* RbUOSe2 in P21/m: r2SCAN+rVV10 formation energy -2.0 eV/atom
* Ca2SnP in Cmcm: r2SCAN+rVV10 reflectance (450 nm) 46 %, reflectance (550 nm) 43 %, reflectance (633 nm) 41 %, reflectance (650 nm) 43 %
* La12Pd5Sn in Immm: DFT-r2SCAN states at the Fermi level per eV per atom of its element (La 5d) 1.04, states at the Fermi level per eV per atom of its element (La 4f) 0.10, states at the Fermi level per eV per atom of its element (Pd 4d) 0.12, states at the Fermi level per eV per atom of its element (Sn 5s) 0.025, states at the Fermi level per eV per atom of its element (Sn 5p) 0.33
* Hf3Rh4Al in P4/mmm: DFT-r2SCAN mean interband ε2 from 800 to 2500 nm 28
* Li3CeBi2S6 in C2/m: DFT-r2SCAN site moments (Ce) 1.00 μB
* W4FeIr5 in P4/mmm: DFT-r2SCAN plasma frequency 5.19 eV, rms Fermi velocity 5.95 ×10⁵ m/s, resistivity times mean free path 12.0 ×10⁻¹⁶ Ω m², lowest plasma frequency 3.56 eV, highest plasma frequency 5.83 eV, resistivity times mean free path along best axis 9.84 ×10⁻¹⁶ Ω m²
* NaGdBr4 in P-1: r2SCAN+rVV10 shifted to the HSE06 gap onset of direct absorption at 1 per μm 4.69 eV, calculated onset above band gap 0.16 eV, onset of direct absorption at 10 per μm 5.76 eV, direct absorption at 589 nm 0.00 per μm, efficiency of an ideal solar cell 0.5 μm thick by direct absorption 0.0 %
* SrLuCuSe2S in Cmcm: DFT-r2SCAN electron density of states mass 0.56 m_e, effective density of conduction states at 300 K 1e+19 per cm³, distance to the next conduction band 0.52 eV, hole mass 0.77 m_e, hole density of states mass 0.87 m_e, effective density of valence states at 300 K 2e+19 per cm³
* C14H18Cl2N6O6Pd in P-1: r2SCAN+rVV10 field gradient Vzz (Cl) 18.4 ×10²¹ V/m², field gradient's asymmetry (Cl) 0.12, quadrupole coupling size (Cl) 36.4 MHz, highest NQR line (Cl) 18.2 MHz
* Sr2InZrS5 in Cmc21: DFT-r2SCAN density 4.23 g/cm³
* AuGa5Te8 in C2: r2SCAN+rVV10 volume 30 Å³/atom
* Mn2Co2Ir2GaAl in P-4m2: DFT-r2SCAN quadrupole coupling size (Ga) 6.44 MHz, highest NQR line (Ga) 3.23 MHz, field gradient Vzz (Al) 0.52 ×10²¹ V/m², field gradient's asymmetry (Al) 0.13, quadrupole coupling size (Al) 1.85 MHz, highest NQR line (Al) 0.553 MHz